Calculated properties

At the ωB97X-D3(BJ) level, the gas-phase abstraction TaH3Cp2 + F → TaH2Cp2 + HF shows a Hirshfeld charge on the Ta in the first product of 0.26 e, a F-H distance (new bond in the second product) of 0.93 Å, a F-H Mayer bond order (new bond in the second product) of 0.97 and a Hirshfeld charge on the F in the second product of -0.22 e.